Calculated properties

an O vacancy with added H near the interface of monoclinic HfO2(001) on amorphous SiO2, 0.8 Å into the monoclinic HfO2 from interface 2; HSE (remark: one site in one model; includes a wider rearrangement of the stack; not checked against measurements); binding energy (positive if bound) relative to interstitial H 4.7 Å into the monoclinic HfO2 (Fermi level at the CBM of monoclinic HfO2) 0.91 eV